{"formula": "ordinary near-interface As–As bond in Al2O3/In0.5Ga0.5As(001) (As-terminated substrate)", "case": "1.2 Å into the In0.5Ga0.5As from interface 1, the upper As-terminated (001) face of In0.5Ga0.5As against Al2O3, at a site bonded to 1 As + 1 Ga + 1 In", "xc": "TASK", "remark": "one site in one model; shallow levels aren't counted", "stable charge state for E_F from E_V to E_C in In0.5Ga0.5As [e]": 0.00}
{"formula": "a-InGaO (In:Ga = 1:1)", "case": "O atom (bonded to 1 In and 2 Ga at 1.82 to 2.44 Å), quenched sample no. 4, free of defects", "xc": "r2SCAN with semicore states", "remark": "such values missed their lab check; a learned potential made the glass", "electric quadrupole coupling constant C_Q of the O-17 nucleus [MHz]": 5.13}